Computed values

formation of the CO⁺/RhBr(CO)2⁻ ion pair in electron collisions with free RhBr(CO)3 molecules
functional: B2GP-PLYP-D3(BJ)//ωB97X-D3(BJ)
remark: not checked against measurements
thermochemical threshold energy at 0 K: 12.98 eV

bare W(110) versus amorphous Si3N4 with 4.3 NH2 and 4.3 NH per nm², initial uptake of MoF6 after the inhibitor acetic acid (100 Pa; a layer with a one-molecule gap in each cell wherever it stays), precursor partial pressure 10 Pa
functional: transition-state theory on rev-vdW-DF2//r2SCAN+rVV10 (no better than guessing on published processes)
remark: this method missed its lab check on sticking probabilities; first steps on ideal surfaces, not a film's selectivity; one patch of a glass that a learned potential made; the limits are for a further step that takes 1 s or no time; the slab has a lower form; this approach missed its lab check on selectivity; uptake on W(110) is rough
lower limit of log10 of the uptake rate on W(110) over that on Si3N4 (250 °C): 2.2
lower limit of log10 of the uptake rate on W(110) over that on Si3N4 (400 °C): 1.1
upper limit of log10 of the uptake rate on W(110) over that on Si3N4 (250 °C): 9.1
upper limit of log10 of the uptake rate on W(110) over that on Si3N4 (400 °C): 4.9

bare (110)-oriented tungsten surface, Al atom (in AlCl; bonded to Cl, and to 4 W of the surface) of reacted AlCl3 (split into AlCl (on W) and 2 × Cl (on W)), adsorbed at an areal density of 0.88/nm²
functional: r2SCAN+rVV10
remark: other products may be lower
bond length Al-Cl: 2.10 Å
shortest bond length Al-W (to the surface): 2.57 Å
longest bond length Al-W (to the surface): 2.99 Å
height above the adsorbate-free surface's top heavy atom: 2.0 Å

Cu atom dissolved interstitially in amorphous LaAlO3, averaged over the lowest-energy site in each cell
functional: DD-PBE0 on r2SCAN geometries
remark: not checked against measurements; a learned potential made the glass
transition level above valence band (+2/+1): 2.63 eV
transition level above valence band (+1/-1): 4.63 eV

tetragonal ZrO2:Y,V (P42/nmc, 9.38% Y and 9.38% V relative to all cations), cell and ions relaxed to zero stress, single Zr26Y3V3O64 SQS cell
functional: r2SCAN meta-GGA
remark: not checked against measurements
shortest edge of the pseudocubic cell: 5.107 Å
middle edge of the pseudocubic cell: 5.131 Å
longest edge of the pseudocubic cell: 5.225 Å

amorphous InGaZnO4, H atom (neighbours Zn at 1.80 Å (which has 4 O), Zn at 1.88 Å (3 O), In at 2.06 Å (4 O); nearest O at 2.61 and 2.76 Å) at an O vacancy holding one H (charge +1; as H on metal; the missing O was bonded to 1 In and 3 Zn; nearest metals Zn at 1.9 Å, Zn at 2.0 Å, In at 2.0 Å, Zn at 2.8 Å and Zn at 3.3 Å)
functional: HSE06 on r2SCAN geometries
remark: such values missed their lab check, which had only other elements; a learned potential made the glass; includes a lasting rearrangement of the glass
quadrupole coupling C_Q of ²H: -0.036 MHz
field-gradient asymmetry η: 0.32

Y–In pair (neutral atoms, isolated), lowest-energy electronic solution found, vs. two non-interacting atoms
functional: scalar-relativistic ωB97M-V
remark: not checked against measurements
interaction energy (2.2 Å apart): 2.060 eV
interaction energy (2.4 Å apart): 0.318 eV
interaction energy (2.6 Å apart): -0.538 eV

amorphous Si3N4 surface with 4.3 NH2 nm⁻² and 4.3 NH nm⁻², reaction N-H* + RuO4 → N-RuO3(OH)*, in-plane cell area 1.16 nm²
functional: HSE06-D3(BJ)//r2SCAN+rVV10
remark: not checked against measurements; its edge-sharing tetrahedra may be unusually reactive; one patch of a glass that a learned potential made; the slab has a lower form
reaction energy (from the separated reactants to the adsorbed products): 0.03 eV

the first transition state in the aqueous cleavage of the Si-N bond of Si(OH)-NH at a corner of the cage Si4(NH)6, whose other corners bear H (a cluster model of silicon nitride) by acid hydrolysis with H3O⁺, 3 further explicit waters, etchant at 1 mol/L, associative path; at this point: Si-O forms
functional: ωB97M-V/SMD//B3LYP-D4
Si-N Wiberg bond order (bond to the leaving group): 0.51
intrinsic atomic orbital charge on the central Si: 1.77 e
intrinsic atomic orbital charge on the leaving N: -0.95 e
Si-O Wiberg bond order (forming bond): 0.16

α-quartz SiO2, O_{i}–Ge_{Si} complex, Q = +2, S = 1, ~C1
functional: r2SCAN on HSE06 geometries
remark: such values missed their lab check; not corrected for spin contamination; values under 150 MHz may be the supercell's
zero-field splitting D (spin-spin part only): 57601 MHz
size of the zero-field splitting E (spin-spin part only): 112 MHz

the reaction CH3N(CH3)CH2C(CH3)O* → CH3N(CH3)CH2C(CH2)O* + H* on Ni-terminated δ-Ni2Si(100) (axes b < a < c)
functional: RPBE//rev-vdW-DF2
activation barrier from the adsorbed reactant: 0.71 eV
energy of the transition state relative to the gas-phase reactant: 0.18 eV

Cl transfer from TiCpCl3* to Al(CH3)2Cl* to form TiCpCl2* and Al(CH3)2Cl2* on Al-terminated Al3Ti(110)
functional: harmonic transition-state theory on optB88-vdW//rev-vdW-DF2
remark: the same calculation in rev-vdW-DF2 missed its lab check on barriers; only an estimate, as no saddle converged
log10 of the backward rate constant in s⁻¹ (300 °C, per site at unit coverages): 3.7

(2×2)-O/Ru(0001) (0.25 ML, hcp hollow), Ta atom (bonded to 5 N) of intact adsorbed Ta(NMe2)5, adsorbed at an areal density of 0.99/nm²
functional: r2SCAN ΔSCF on r2SCAN+rVV10 geometries
remark: its lab check passed, but had no case like this; its calibration, in a metal, may not carry over; less sure for a transition metal in a compound
core-level Ta 4f7/2 binding energy (from the Fermi level, calibrated to one measured line): 24.53 eV

clean Si(001)-2×1, strained by −1.5% in its plane, reaction AsH3(g) → AsH2* + H* (dissociative adsorption) at the two atoms of one dimer (bare Si and bare Si), 2.29 nm² cell
functional: rev-vdW-DF2//r2SCAN+rVV10
remark: not checked against measurements
adsorption energy before reaction (negative if bound): -0.86 eV
reaction energy (from the separated reactants to the product): -2.25 eV

SnO2 (P42/mnm) doped on the O site at an atomic ratio H/(H+O) of 2.08% (1.1×10²¹ cm⁻³), neutral dopants arranged periodically, fixed undoped r2SCAN cell, without spin-orbit interaction
functional: HSE06 on r2SCAN geometries
remark: not checked against measurements
Fermi level above the conduction band edge (undoped host with as many electrons in jellium): 1.356 eV

BHCl⁻(g) → BH(g) + Cl⁻(g)
functional: ωB97M-V//ωB97X-D3(BJ)
remark: not checked against measurements
dissociation energy at 0 K: 1.54 eV